Computed values

Ba2MnP2O8 (C2/m), -0.8% biaxial strain in the (001) plane by r²SCAN → electron effective mass 1.23 m_0
C$_6$HF$_5$O (Cc), -1% uniaxial deformation along [100] by r²SCAN+D3(BJ) → electron effective mass 0.65 m_0